Within HSE06-D3(BJ)//r2SCAN+rVV10, the reaction O-H* + Ru(tmm)(CO)3 → O-Ru(CO)3(tmm·H)* (Ru(tmm)(CO)3 = tricarbonyl(trimethylenemethane)ruthenium) at a full inhibitor layer of (dimethylamino)trimethylsilane (bound by SiMe3(NMe2) + H* → SiC3H9* + C2H7N; 2.8 per nm²), less one molecule per cell, on wurtzite CoO(0001) with 5.7 bridging OH per nm² (a model of cobalt's native oxide) (1.40 nm² cell) (remark: not checked against measurements) is found to have an apparent barrier (transition state vs. separated reactants) of 0.79 eV, an activation barrier from the adsorbed state of 1.65 eV, a ΔE_TS, inhibited minus uninhibited surface, each at its best site of 0.42 eV and a reaction energy before product desorption, relative to the separated reactants of 0.90 eV. Within transition-state theory on r2SCAN+rVV10, MoO2Cl2 adsorbed on a full inhibitor layer of 2,2,6,6-tetramethyl-3,5-heptanedione (enol) (bound by Hthd → C11H19O2* + ½ H2; 1.7 per nm²), less one molecule per cell, on bare TiN(100) (1.78 nm² cell) (remark: not checked against measurements; its electronic state is in doubt; with estimated vibrations) is found to have an E_a(molecular desorption, 400 °C) in the Arrhenius rate law of 4.75 eV, a log10 of the desorption prefactor of the molecularly adsorbed species in s⁻¹ at 400 °C of 19.1, a log10 of the molecular desorption rate constant in s⁻¹ at 250 °C of -26.6, a log10 of the molecular desorption rate constant in s⁻¹ at 400 °C of -16.4 and a log10 of the molecular desorption rate constant in s⁻¹ at 550 °C of -10.0.